CdZnSb3As (P41) by hybrid DFT (HSE06) => calculated least direct gap 0.74 eV
InLiP$_2$Zn (P$\bar{4}$m2) by hybrid DFT (HSE06) => calculated least direct gap 1.73 eV, density 4.20 g/cm³, energy above competing phases 24 meV/atom